Simulation summary

LAK on r2SCAN geometries run on amorphous oxide with a metal composition of In:Ga:Zn = 1:1:4, metal with a share of the trapped electrons at an O vacancy holding one H (charge -1; with two electrons trapped on metals) (remark: such values missed their lab check; a learned potential made the glass; most sites may ionize in a larger cell; some sites include a lasting rearrangement of the glass; most sites are probably less stable than at charge +1) finished: arithmetic mean of the unsigned ⁶⁷Zn quadrupole couplings C_Q (eQV_zz/h) at 10 such zinc sites = 26.8 MHz, min abs(C_Q) of ⁶⁷Zn over 10 sites where the atom is Zn = 12.3 MHz, upper end of the range of ⁶⁷Zn C_Q magnitudes across 10 sites occupied by zinc = 44.6 MHz, 1σ dispersion in the magnitude of C_Q (e²qQ/h) for ⁶⁷Zn over 10 zinc sites = 13.2 MHz, size of the quadrupole coupling C_Q of ⁶⁷Zn (mean over the 3 sites where it's bonded to 2 O) = 41.3 MHz, size of the quadrupole coupling C_Q of ⁶⁷Zn (mean over the 6 sites where it's bonded to 3 O) = 21.1 MHz